Calculated properties

## bare wurtzite ZnO(10-10) surface, Mo atom (bonded to 2 O and 2 Cl, and to O of the surface) of intact adsorbed MoO2Cl2, coverage 0.75 per nm²
HSE06 ΔSCF on r²SCAN+rVV10 geometries results
remark: its lab check passed, but had no case like this; partly dissociated, with a bond stretched by over 18%; its calibration, in a metal, may not carry over; at best metastable, as a reacted form is lower; less sure, as electrons probably drifted into a level that the hole pulls down; functionals disagree widely; less sure for a transition metal in a compound
core-level Mo 3d5/2 binding energy (from the vacuum level of the adsorbate-free surface, calibrated to one measured line): 238.51 eV

## reaction SiH2Cl2* → SiH2Cl* + Cl* on Ni-terminated δ-Ni2Si(100) (axes b < a < c) precovered with 5.7 CO per nm², 1.05 nm² cell
r²SCAN+rVV10//rev-vdW-DF2 results
remark: the same calculation in rev-vdW-DF2 missed its lab check on clean surfaces' barriers; the barrier may be too high, as the path starts above the reactants' lowest state; the saddle has no imaginary mode on a rigid slab; the layer rearranges into a higher form than its reference, and a lower one may exist; the barrier may be too low, as DFT didn't follow the whole path
energy of the transition state relative to the gas-phase reactant: -0.49 eV
energy of the transition state less that on the clean surface, both relative to the gas: 1.00 eV

## diamond-cubic germanium [#227], Pd substitutional, net spin 1 μB at charge +1 and 0 μB at charge 0
DFT-HSE06 results
remark: the spin is unsure; such energies were too low in their lab check
vertical emission energy if radiative (electron capture at charge +1): 0.65 eV
vertical photoionization energy (hole release from charge +1): 0.14 eV

## amorphous multicomponent oxide with In, Ga and Zn cations in a mole ratio of 2:1:3, O atom (bonded to 1 In, 1 Ga and 3 Zn; 3.12 Å from the defect) at interstitial H (charge +1; as a hydroxyl; nearest metals Zn at 2.5 Å, Zn at 2.5 Å, Zn at 2.6 Å, In at 2.7 Å and In at 3.2 Å)
LAK on r²SCAN geometries results
remark: such values missed their lab check; a learned potential made the glass; includes a lasting rearrangement of the glass
quadrupole coupling C_Q of ¹⁷O: 0.48 MHz

## amorphous multicomponent oxide with In, Ga and Zn cations in a mole ratio of 3:1:2, Ga atom (bonded to 4 O; to 5 O without the defect; 1.84 Å from the defect) at an O vacancy (charge 0; the missing O was bonded to 3 In and 1 Ga; nearest metals In at 1.5 Å, Ga at 1.8 Å, In at 2.3 Å, In at 2.4 Å and Zn at 3.0 Å)
DFT-r2SCAN results
remark: such values missed their lab check; a learned potential made the glass; it may ionize in a larger cell; the sign means little, as η is near 1
quadrupole coupling C_Q of ⁷¹Ga: -13.3 MHz
field-gradient asymmetry η: 0.91

## CuAl2 [I4/mcm], free-standing 3.11 nm thick (110) film, 29 atomic layers, both faces Al-terminated and cut 1.35 Å above the next Al layer, with 4.9 O atoms/nm² adsorbed in an ordered layer on the top face
DFT-r2SCAN results
relaxed interlayer spacing (layers 1 and 2 from the top): 1.544 Å
relaxed interlayer spacing (layers 2 and 3 from the top): 0.754 Å
relaxed interlayer spacing (layers 3 and 4 from the top): 0.890 Å

## the gas-phase dissociation AsMe2(tBu) → AsMe2 + tBu
r²SCAN-D4//ωB97X-D3(BJ) results
remark: not checked against measurements
bond dissociation energy at 0 K: 2.13 eV

## 3C-silicon carbide, substitutional Zn on the Si site, net spin 3 μB at charge +1 and 2 μB at charge 0
HISS results
remark: such values missed their lab check
vertical emission energy if radiative (electron capture at charge +1): 1.79 eV
vertical photoionization energy (electron release from charge 0): 2.61 eV
vertical emission energy if radiative (hole capture at charge 0): 0.14 eV
vertical photoionization energy (hole release from charge +1): 0.96 eV

## the gas-phase ligand exchange WOF4 + SiH2I2 → WOF3I + SiH2FI
ωB97M-V//ωB97X-D3(BJ) results
remark: not checked against measurements
activation enthalpy at 298 K (from separated reactants, singlet path): 49.3 kJ/mol

## amorphous La2Si2O7 network, reaction Si-O + HCl → Si-Cl + H-O of one molecule with one Si-O bond, at one 1.69 Å bond picked as typical, with the attacked Si bonded to 4 O, and the leaving O to 2 Si and 1 La at angles of 90° and 135° to the bond
r²SCAN on r²SCAN+rVV10 geometries results
remark: barely checked against measurements; a learned potential made the glass; other bonds change too; probably about 0.2 eV too low, to judge by coupled cluster on molecules; the search is unsure in glasses with a metal; the highest of 3 saddles; leaves out any barrier to the bond's final parting; includes a lasting rearrangement of the glass
transition-state energy (relative to the free gas and the empty glass): 3.63 eV

## amorphous form of Ga2O3, Ga atom (neighbours O at 1.95, 2.01, 2.01, 2.02 and 2.34 Å; H at 1.54 Å; nearest metal Ga at 2.94 Å; 1.54 Å from the defect) at an O vacancy holding one H (charge -1; as H on metal; the missing O was bonded to 3 Ga; nearest metals Ga at 1.7 Å, Ga at 1.7 Å, Ga at 2.0 Å, Ga at 3.3 Å and Ga at 3.3 Å)
DFT-r2SCAN results
remark: not checked against measurements; a learned potential made the glass; metals trap two of the electrons; without the cell's charged background, about 0.2 eV higher per unit of positive charge; with the core hole its sign may differ
initial-state Ga 1s binding-energy shift (relative to its element's mean in the defect-free film): -0.40 eV
initial-state Ga 1s binding-energy shift (relative to the same atom without the defect): -0.68 eV

## monoclinic HfO2(-111), initially bare, with 3.1 HF per nm² added, recoil ejection of HfF from the surface, kick along the outward normal to the group HfF as a whole, which has 5 Hf-O bonds to the surface and whose Hf lies 2.23 Å below the highest atom, 1.31 nm² cell at 0 K
r²SCAN molecular dynamics results
remark: not checked against measurements; it probably comes clear as an ion, and the cost of making it neutral is counted; may be off, as the trajectory didn't conserve energy well; it passes close to another atom; a weaker kick sends it skimming sideways, and might free it in the end; the threshold for a recoil of one of its atoms alone could be quite different
threshold recoil energy (at which the Hf leaves as HfFO2): 25.2 eV

## monoclinic zirconium dioxide, Sr–Nb defect pair (Sr_Zr–Nb_Zr), charge 0, spin 1/2, about C1 symmetry, nucleus: Zr with 7 O at 2.03 to 2.25 Å, 3.12 Å from the atom with the most spin
PBEsol on HSE06 geometries results
remark: this charge is never the stable one; the isotropic part lacks core polarization
axial ⁹¹Zr hyperfine coupling b (A∥ = a + 2b): 0.15 MHz

## the reaction HCHO* → CH2* + O* on Mo(110) precovered with 10.7 F per nm², 1.12 nm² cell
rev-vdW-DF2 results
remark: not checked against measurements; the layer rearranges into a higher form than its reference, and a lower one may exist; the layer has a lower arrangement that the search missed
reaction energy (each species adsorbed separately): -1.45 eV

## bond scission of adsorbed CH3N(C)CHCH(O)N(CH2)CH3 that gives CH3N(C)CHCH(O)N(CH)CH3* and H* on cobalt (0001)
rev-vdW-DF2 results
C-H distance in the transition state (breaking bond): 1.70 Å
magnitude of the transition state's imaginary frequency (rigid slab): 838 cm-1
net Bader charge on the adsorbate in the transition state: -1.44 e
zero-point correction to the forward barrier: -0.17 eV

## tetragonal STO [#140], substitutional Mn on the Ti site, net spin 3 μB at charge 0 and 4 μB at charge -1
HISS results
remark: depends on the cell's size; may include a distortion of the host itself; this method missed its lab check
transition level above valence band (0/-1): 2.22 eV
transition level below conduction band (0/-1): 1.84 eV

## β-Si3N4(0001) with 6.0 NH2 and 6.0 NH per nm², etch step (*N)2SnF2 + HF(g) → (*N)SnF3···*NH (HF adding across the Sn-N back bond; once the site has reacted with 1 HF; Sn in place of the reacting Si atom; the site also has a dative bond to *NH2), 1.50 nm² cell
rev-vdW-DF2//r²SCAN+rVV10 results
remark: not checked against measurements
adsorption energy before reaction (negative if bound): -0.81 eV
reaction energy (from the separated reactants to the product): -0.73 eV

## bare Al(111) substrate, ordered monolayer of the sulfonic acid C4H10O3S (R-SO3H → RSO3* + ½ H2, R = butyl), 3.63 molecules per nm², 1 per cell
BEEF-vdW on rev-vdW-DF2 geometries results
remark: this kind of calculation missed its lab check; such changes were mostly too negative; a thicker slab binds a little more weakly
change in work function on coating: -0.49 eV

## GaAs(110) with 1 ML OH atop surface Ga and 1 ML H atop surface As (one per site), band of the Ga-O stretch of O bonded to Ga and Si (mixed with the Si-O stretch of O bonded to Ga and Si; one mode per cell) at the reacting site after the step O-H* + SiMe3(NMe2) → O-SiMe3* + HNMe2, 1.4 nm² cell
rev-vdW-DF2 results
remark: the product may have lower forms
harmonic wavenumber: 475 cm-1

## free monolayer of h-BN, recoil ejection of N from the surface, kick 50° from the outward normal at a random open azimuth to the N atom, which has 3 N-B bonds to the surface and is outermost, 4.06 nm² cell at 0 K, one trajectory after a recoil of 21.58 eV
r²SCAN molecular dynamics results
gain in potential energy (at 49.57 fs): 15.22 eV

## bare Cu(111), surface Cu atom (bonded to 9 Cu, and to Mo of the adsorbate; 0.1 Å below the adsorbate-free surface's top heavy atom; Cu-Cu 2.45 to 2.58 Å, Cu-adsorbate Mo 3.07 Å) beside the adsorbed product of the step MoO2Cl2 → MoOCl2* + O*, coverage 1.14 per nm²
r²SCAN ΔSCF on r²SCAN+rVV10 geometries results
remark: its lab check passed, but had no case like this; not fully relaxed in its magnetic state; the product may have lower forms
core-level Cu 2p3/2 binding energy (from the Fermi level, calibrated to one measured line): 932.70 eV
core-level Cu 2p3/2 binding-energy shift (relative to the substrate's own line): -0.11 eV
initial-state part of the Cu 2p3/2 shift (relative to the substrate's own line): -0.28 eV
final-state (screening) part of the Cu 2p3/2 shift (relative to the substrate's own line): 0.17 eV

## ferroelectric LiTaO3 [R3c], interstitial Pt
DFT-r2SCAN results
remark: the guest may have taken a host atom's site
Bader charge of the Pt atom (defect charge +6): 1.92 e
Bader charge of the Pt atom (defect charge +5): 1.79 e
Bader charge of the Pt atom (defect charge +4): 1.60 e
Bader charge of the Pt atom (defect charge +2): 0.90 e

## single Mn adatom on suspended graphene with one C vacancy, biaxially stretched by 2%
HSE06+rVV10 on r²SCAN+rVV10 geometries results
remark: the same calculation in r2SCAN+rVV10 missed its lab check
energy relative to an adatom on the pristine sheet (at its deepest site): -5.50 eV
energy relative to an adatom on the pristine sheet (at the transition state for passing through): -3.38 eV

## gaseous SeI, name: selenium monoiodide
binary-encounter-Bethe (BEB) theory on G0W0 levels//ωB97X-D3(BJ) results
remark: not checked against measurements
electron-impact ionization rate coefficient (Maxwellian electrons, kT = 2 eV): 6.3e-16 m³/s
electron-impact ionization rate coefficient (Maxwellian electrons, kT = 3 eV): 4.2e-15 m³/s
electron-impact ionization rate coefficient (Maxwellian electrons, kT = 5 eV): 2.2e-14 m³/s
electron-impact ionization rate coefficient (Maxwellian electrons, kT = 10 eV): 9.4e-14 m³/s

## antipolar o-Hf0.5Zr0.5O2 (Pbca) with 3.12% of cation sites occupied by Ca and 3.12% by W, stress-free, one quasi-random Hf15Zr15CaWO64 cell
HSE06 on r²SCAN+rVV10 geometries results
remark: not checked against measurements
computed band gap (counting any defect levels): 3.9 eV

## zincblende gallium antimonide, vacant Sb site, charge +1
DFT-r2SCAN results
Bader charge of Ga (mean over 2 atoms 2.1 Å from the defect's centre): 0.21 e
Bader charge of Ga (one atom 3.1 Å from the defect's centre): 0.29 e
Bader charge of Ga (one atom 3.2 Å from the defect's centre): 0.31 e
Bader charge of Sb (mean over 2 atoms 4.0 Å from the defect's centre): -0.28 e
Bader charge of Sb (mean over 4 atoms 4.3 Å from the defect's centre): -0.32 e
Bader charge of Sb (mean over 6 atoms 4.4 Å from the defect's centre): -0.31 e

## vanadium monocarbide (VC) [#225], in tension along [111], other stresses relaxed
RPBE results
remark: past the first instability in r2SCAN
true tensile stress (at 10% tensile strain): 40.7 GPa
true tensile stress (at 12.5% tensile strain): 48.7 GPa
true tensile stress (at 15% tensile strain): 55.5 GPa
true tensile stress (at 17.5% tensile strain): 60.8 GPa
true tensile stress (at 20% tensile strain): 64.4 GPa
true tensile stress (at 22.5% tensile strain): 67.2 GPa

## diniobium nitride (Nb2N) [#162], vacancy-assisted vanadium migration, on Nb's site, paired with a vacancy of Nb, rich limits set by the pure elements or spontaneous vacancies, ignoring other compounds
optB86b-vdW on r²SCAN geometries results
remark: the same calculation in r2SCAN missed its lab check; diffusion in real samples may be far faster
activation energy of diffusion with equilibrium vacancies (Nb-rich): 5.90 eV
activation energy of diffusion with equilibrium vacancies (N-rich): 4.32 eV

## reaction of the HF2⁻ anion with Zr(OH)3–OZr(OH)3 (model compound for ZrO2) that cleaves the Zr–O linkage in water, 3 further explicit waters, etchant at 1 mol/L, a path on which the metal first binds the new group
r²SCAN-D4/SMD//B3LYP-D4 results
remark: this method missed its lab check; the metal has fewer neighbors than in many solids, so may react far more easily than its film; the metal may hold too few waters; ωB97M-V's barriers on metals are below measured ones; forms with a further bridge, which can be much lower, were left out
Gibbs energy barrier at 25 °C (largest rise from the reactants or any minimum reached first): 42.8 kJ/mol
log10 of the Eyring rate per bond in s⁻¹ (25 °C, 1 mol/L of etchant): 5.3

## α-cristobalite SiO2(101) slab with single (Q3) silanols at a coverage of 4.9 nm⁻², C atom (in C10H11HfO; bonded to H, 2 C and Hf; one of 10 alike) of the adsorbed product of the step O-Hf(C5H5)2Cl* + H2O → O-Hf(C5H5)2(OH)* + HCl (earlier: HfCp2Cl2 binds at O-H and loses Cl as HCl), coverage 0.61 per nm²
HSE06 ΔSCF on r²SCAN+rVV10 geometries results
remark: not checked against measurements; the product may have lower forms
core-level C 1s binding-energy shift (relative to C bonded to H, 2 C and Hf in gaseous HfCp2Cl2): -0.18 eV

## CHCHCH adsorbed on the Ir (100) facet
rev-vdW-DF2 results
net Bader charge on the adsorbate: -0.35 e
work function change on adsorption (one adsorbate per 1.19 nm²): -0.54 eV
highest harmonic wavenumber of the adsorbate: 3030 cm-1

## TiN(001)/m-HfO2(010)/TiN(001) stack with 3.7 extra O atoms per nm², Hf atom (bonded to 7 O at 2.15 to 2.28 Å and 1 N at 2.19 Å; bonded to the added N; 3.1 Å into the monoclinic HfO2(010) from the electrode's outer plane) at N on O's site (2.1 Å into the monoclinic HfO2(010) from the electrode's outer plane) in a stack
PBEsol ΔSCF on r²SCAN geometries results
remark: atoms' shifts narrowly missed their lab check; one small model of the interface; the oxide's binding energies are probably too high
difference of the Hf 4f binding energy from that of gaseous HfF4 (the solid's counted from the Fermi level, and the gas's from the vacuum level): -8.37 eV